When trigonal Te [P3121] (+2% biaxial strain in the (0001) plane, other dimensions held) is calculated with DFT-PBE, the energy relative to the unstrained structure is 2.568 meV/atom and the mean in-plane stress σ_∥ (positive = tensile) is 0.571 GPa. We ran GFN1-xTB (tight binding) on Al2GaBP4 [Pm] ((001)-plane biaxial strain: +2%) and found that its energy relative to the unstrained structure is 5.634 meV/atom and its mean in-plane stress σ_∥ (positive = tensile) is 2.303 GPa. When yttrium oxyorthogermanate [C2/c] ((100)-plane biaxial strain: -1.2%) is calculated with DFT-PBEsol, the energy relative to the unstrained structure is 1.719 meV/atom and the mean in-plane stress σ_∥ (positive = tensile) is -1.378 GPa. When ordered Hf0.5Zr0.5N [P4mm] ((001)-plane biaxial strain: +2%) is calculated with PET-MAD-S 1.6 (machine-learned potential), the energy relative to the unstrained structure is 15.12 meV/atom and the mean in-plane stress σ_∥ (positive = tensile) is 9.665 GPa. When ordered GaTe0.25Se0.5S0.25 [R3m] ((0001)-plane biaxial strain: +4.5%, cell clamped out of plane) is calculated with PET-OMAD-S+D3(BJ) (machine-learned potential), the energy relative to the unstrained structure is 31.87 meV/atom and the mean in-plane stress σ_∥ (positive = tensile) is 4.416 GPa. When SnTe2 [Fd-3m] (+1.5% biaxial strain in the (001) plane) is calculated with DFT-r2SCAN (remark: doubtful: it includes the strain energy of another functional's geometry), the energy relative to the unstrained structure is -8.819 meV/atom. When 3C-SiC [F-43m] (-1% biaxial strain in the (111) plane) is calculated with DFT-PBEsol, the energy relative to the unstrained structure is 3.959 meV/atom and the mean in-plane stress σ_∥ (positive = tensile) is -6.170 GPa. We ran PET-OMat-S (machine-learned potential) on RbAu3Se2 [P-3m1] (+2.4% biaxial strain in the (0001) plane) and found that its energy relative to the unstrained structure is 1.329 meV/atom and its mean in-plane stress σ_∥ (positive = tensile) is 0.276 GPa. We ran PET-OMAD-S (machine-learned potential) on VTaP2 [C2] ((001)-plane biaxial strain: -1%) and found that its energy relative to the unstrained structure is 4.042 meV/atom and its mean in-plane stress σ_∥ (positive = tensile) is -4.631 GPa. We ran r2SCAN+D3(BJ) on cubic aluminium fluoride ((001)-plane biaxial strain: -1%) and found that its energy relative to the unstrained structure is 3.366 meV/atom and its mean in-plane stress σ_∥ (positive = tensile) is -3.679 GPa. When zinc blende indium(III) phosphide [F-43m] ((001)-plane biaxial strain: +1%) is calculated with DFT (LDA), the energy relative to the unstrained structure is 1.429 meV/atom and the mean in-plane stress σ_∥ (positive = tensile) is 0.911 GPa. We ran MEAM (force field) on μ-Fe7Nb6 [R-3m] ((0001)-plane biaxial strain: -1%) and found that its energy relative to the unstrained structure is 2.118 meV/atom and its mean in-plane stress σ_∥ (positive = tensile) is -2.388 GPa. When Ge3Si7 [R3m] (+1% biaxial strain in the (0001) plane) is calculated with Tersoff (force field), the energy relative to the unstrained structure is 2.656 meV/atom and the mean in-plane stress σ_∥ (positive = tensile) is 2.010 GPa. We ran DFT-PBE on MgCdZn2Se4 [Pm] (+1.6% biaxial strain in the (001) plane, other dimensions held) and found that its energy relative to the unstrained structure is 4.176 meV/atom and its mean in-plane stress σ_∥ (positive = tensile) is 1.715 GPa. We ran DFT-PBEsol on Sn3ZrS8 [R-3m] ((0001)-plane biaxial strain: +1.5%) and found that its energy relative to the unstrained structure is 2.746 meV/atom and its mean in-plane stress σ_∥ (positive = tensile) is 1.228 GPa. When Al5Cu3 [Pmm2] (under uniaxial strain of -2.25% in the [001] direction) is calculated with DFT-PBE (remark: doubtful), the energy relative to the unstrained structure is 1.352 meV/atom.